DFT results

According to r2SCAN, CaLaGe2 (space group Amm2) has a magnetic moment of 0.00 μ_B/atom.
At the r²SCAN+rVV10 level, Ba2VN3 (space group Cmce) shows a magnetic moment of 0.00 μ_B/atom.
At the r²SCAN+rVV10 level, As$_{5}$Se$_{8}$ (space group F$\bar{4}$3m, no. 216) shows a magnetic moment of 0.00 μ_B/atom.
According to r²SCAN+rVV10, mercury tin arsenide (HgSn$_{2}$As$_{2}$) (space group C2/m, no. 12) has a magnetic moment of 0.00 μ_B/atom.
According to r²SCAN+rVV10, calcium copper zinc phosphide (Ca$_{2}$CuZn$_{2}$P$_{3}$) (space group P6$_{3}$/mmc, no. 194) has a magnetic moment of 0.00 μ_B/atom.
At the HSE06 level, strontium aluminum oxide (Sr$_{3}$Al$_{2}$O$_{6}$) (space group I4/mmm, no. 139) shows a magnetic moment of 0.00 μ_B/atom.
According to r2SCAN, the Ta-Mo compound TaMo$_{8}$ (space group I4/mmm, no. 139) has a magnetic moment of 0.00 μ_B/atom.
According to r2SCAN, antiperovskite Mg$_{3}$SbN has a magnetic moment of 0.00 μ_B/atom.